DFT results

With PBEsol on HSE06 geometries, we obtain for Re on the Al site in wurtzite aluminum nitride in P63mc (charge +2, spin 1, about C3v symmetry, nucleus: Re with 4 N at 1.91 to 1.97 Å, part of the defect and with the most spin) (remark: transition-metal guests' couplings missed their lab check; the orbital term is left out, and may be large) an anisotropic ¹⁸⁷Re hyperfine constant b (A∥ = a + 2b) of 54.2 MHz.